At the GGA-PBEsol level, VAu (space group P21/m) (remark: without LO-TO splitting) shows a maximum zone-center phonon frequency (no LO-TO splitting) of 285 cm⁻¹.
At the GGA-PBEsol level, Sc4Ag2InAl (space group R-3m, No. 166) (remark: without LO-TO splitting) shows a maximum zone-center phonon frequency (no LO-TO splitting) of 273 cm⁻¹.
At the SevenNet-l3i5 (machine-learned potential) level, Ta4MnSi (space group P4/mcc, No. 124) (remark: without LO-TO splitting) shows a maximum zone-center phonon frequency (no LO-TO splitting) of 389 cm⁻¹.
At the GGA-PBEsol level, Cu2ZnSnSeTe3 (space group Cm, No. 8) (remark: without LO-TO splitting) shows a maximum zone-center phonon frequency (no LO-TO splitting) of 204 cm⁻¹.
According to GGA-PBEsol, Rb2NaAs (space group P63/mmc) (remark: without LO-TO splitting) has a maximum zone-center phonon frequency (no LO-TO splitting) of 149 cm⁻¹.
According to GGA-PBEsol, Rb2PdI6 (space group I4/m) (remark: doubtful: it relaxed to a cell whose proportions differ from the given one's by over 8%; without LO-TO splitting) has a maximum zone-center phonon frequency (no LO-TO splitting) of 204 cm⁻¹.
According to MACE-MPA-0+D3(BJ) (machine-learned potential), HfSnPtSe6 (space group Cm) (remark: without LO-TO splitting) has a maximum zone-center phonon frequency (no LO-TO splitting) of 212 cm⁻¹.
According to MACE-MPA-0 (machine-learned potential), RbNiInCl6 (space group P312) (remark: without LO-TO splitting) has a maximum zone-center phonon frequency (no LO-TO splitting) of 266 cm⁻¹.
According to GGA-PBEsol, SrIrGaO6 (space group P312) (remark: without LO-TO splitting) has a maximum zone-center phonon frequency (no LO-TO splitting) of 732 cm⁻¹.
At the GGA-PBEsol level, Mg3La4Co2 (space group P2/m, No. 10) (remark: without LO-TO splitting) shows a maximum zone-center phonon frequency (no LO-TO splitting) of 239 cm⁻¹.
According to GGA-PBEsol, Ba4PdAu (space group C2/c, No. 15) (remark: without LO-TO splitting) has a maximum zone-center phonon frequency (no LO-TO splitting) of 101 cm⁻¹.
According to SevenNet-l3i5 (machine-learned potential), ScV2B6 (space group P6/mmm, No. 191) (remark: without LO-TO splitting) has a maximum zone-center phonon frequency (no LO-TO splitting) of 936 cm⁻¹.
According to GGA-PBEsol, IrRhZn4Si2 (space group P-6m2, No. 187) (remark: without LO-TO splitting) has a maximum zone-center phonon frequency (no LO-TO splitting) of 412 cm⁻¹.
At the GGA-PBEsol level, TaNb2W8 (space group C2/m) (remark: without LO-TO splitting) shows a maximum zone-center phonon frequency (no LO-TO splitting) of 268 cm⁻¹.
At the PET-OMat-S (machine-learned potential) level, Fe6CoPd5 (space group Immm) (remark: without LO-TO splitting) shows a maximum zone-center phonon frequency (no LO-TO splitting) of 236 cm⁻¹.
At the GGA-PBEsol level, PtAu8Ag6 (space group R-3, No. 148) (remark: without LO-TO splitting) shows a maximum zone-center phonon frequency (no LO-TO splitting) of 178 cm⁻¹.
According to GGA-PBEsol, RuSeTe (space group P21/c) (remark: without LO-TO splitting) has a maximum zone-center phonon frequency (no LO-TO splitting) of 265 cm⁻¹.
According to GGA-PBEsol, Sc5Al3 (space group I4/mmm, No. 139) (remark: without LO-TO splitting) has a maximum zone-center phonon frequency (no LO-TO splitting) of 294 cm⁻¹.
At the SevenNet-l3i5 (machine-learned potential) level, Pd2AuAgSn4 (space group P-3m1, No. 164) (remark: without LO-TO splitting) shows a maximum zone-center phonon frequency (no LO-TO splitting) of 159 cm⁻¹.
According to GGA-PBEsol, TiIrPdCu (space group F-43m) (remark: without LO-TO splitting) has a maximum zone-center phonon frequency (no LO-TO splitting) of 237 cm⁻¹.
At the GGA-PBEsol level, YRu2GeSi (space group I4mm) (remark: without LO-TO splitting) shows a maximum zone-center phonon frequency (no LO-TO splitting) of 402 cm⁻¹.
At the GGA-PBEsol level, V5Cu (space group Cmmm) (remark: without LO-TO splitting) shows a maximum zone-center phonon frequency (no LO-TO splitting) of 295 cm⁻¹.
According to GGA-PBEsol, Ta7Rh6 (space group R-3m, No. 166) (remark: without LO-TO splitting) has a maximum zone-center phonon frequency (no LO-TO splitting) of 324 cm⁻¹.
At the GGA-PBEsol level, CuNb2O6 (space group P-1, No. 2) (remark: not the ground state; without LO-TO splitting) shows a maximum zone-center phonon frequency (no LO-TO splitting) of 845 cm⁻¹.